At the binary-encounter-Bethe (BEB) theory on G0W0 levels//ωB97X-D3(BJ) level, gaseous MoOCl2 (name: dichlorooxomolybdenum) (remark: not checked against measurements) shows a total electron-impact ionization cross section at 70 eV of 12.8 Å², a total electron-impact ionization cross section at 100 eV of 12.5 Å², a total electron-impact ionization cross section at 200 eV of 9.97 Å², a total electron-impact ionization cross section at 500 eV of 5.90 Å² and a total electron-impact ionization cross section at 1000 eV of 3.58 Å².
At the binary-encounter-Bethe (BEB) theory on G0W0 levels//ωB97X-D3(BJ) level, gaseous VOBr (name: bromooxovanadium) (remark: not checked against measurements) shows a total electron-impact ionization cross section at 70 eV of 9.66 Å², a total electron-impact ionization cross section at 100 eV of 9.45 Å², a total electron-impact ionization cross section at 200 eV of 7.67 Å², a total electron-impact ionization cross section at 500 eV of 4.63 Å² and a total electron-impact ionization cross section at 1000 eV of 2.84 Å².